DFT results

NaLiS (space group No. 129) / EOM-CCSD / mean energy of the F centre's absorption band by EOM-CCSD: 3.14 eV / photon energy of the lowest part of the F centre's band by EOM-CCSD: 2.84 eV / splitting of the F centre's band by EOM-CCSD: 0.45 eV
Na3SF (space group No. 62) / EOM-CCSD / mean energy of the F centre's absorption band by EOM-CCSD: 3.90 eV / photon energy of the lowest part of the F centre's band by EOM-CCSD: 3.613 eV / splitting of the F centre's band by EOM-CCSD: 0.61 eV
CsKS (space group P4/nmm) / EOM-CCSD / mean energy of the F centre's absorption band by EOM-CCSD: 2.58 eV / photon energy of the lowest part of the F centre's band by EOM-CCSD: 2.47 eV / splitting of the F centre's band by EOM-CCSD: 0.18 eV
SrMg3O4 (space group Pm-3m) / EOM-CCSD / mean energy of the F centre's absorption band by EOM-CCSD: 4.17 eV / photon energy of the lowest part of the F centre's band by EOM-CCSD: 4.17 eV / splitting of the F centre's band by EOM-CCSD: 0.00 eV
rock-salt CaO (space group Fm-3m) / EOM-CCSD / mean energy of the F centre's absorption band by EOM-CCSD: 4.50 eV / photon energy of the lowest part of the F centre's band by EOM-CCSD: 4.50 eV / splitting of the F centre's band by EOM-CCSD: 0.00 eV